Calculated properties

Calculations on SnSi4Ge2C (Pm) (-1% biaxial strain in the (001) plane) with optPBE-vdW yield a density of states N(E) averaged over approximately EF ± 0.2 eV of 0.132 states/eV per atom, an energy relative to the unstrained structure of 2.231 meV atom⁻¹ and an average in-plane stress (tensile positive) of -1.624 GPa.
With HSE06 hybrid DFT, we obtain for zinc-blende SnGe (at 0.5 GPa) a density of states N(E) averaged over approximately EF ± 0.2 eV of 0.005 states/eV per atom.
With HSE06 hybrid DFT, we obtain for GaAuYLi (F4̄3m, No. 216) a density of states N(E) averaged over approximately EF ± 0.2 eV of 0.436 states/eV per atom, a modulus of rigidity (Hill average) of 8.84 GPa, a Young's modulus E in the Hill approximation of 25.37 GPa, an elastic tensor component C11 of 71.37 GPa, an elastic tensor component C12 of 61.66 GPa and an elastic tensor component C44 of 13.19 GPa.
With LDA (VWN), we obtain for In₄Cu₃ (Cmmm, No. 65) a density of states N(E) averaged over approximately EF ± 0.2 eV of 0.329 states/eV per atom.
With HSEsol, we obtain for Ag₂AuNi (R3m, No. 160) a density of states N(E) averaged over approximately EF ± 0.2 eV of 0.269 states/eV per atom, a spin polarization around the Fermi energy of -12.73 % and a maximum site-projected spin moment of 1.141 Bohr magnetons.
With DFT-LDA, we obtain for IrSc₂Mg (P4/mmm, No. 123) a density of states N(E) averaged over approximately EF ± 0.2 eV of 0.629 states/eV per atom.
Calculations on CdSc₂ (Cmcm, No. 63) (fixed Sc₂Zn cell) with vdW-DF-cx yield a density of states N(E) averaged over approximately EF ± 0.2 eV of 1.116 states/eV per atom.
Calculations on Rh₃NaB (P6/mmm, No. 191) (fixed NaPt₃B cell) with mBEEF yield a density of states N(E) averaged over approximately EF ± 0.2 eV of 0.904 states/eV per atom.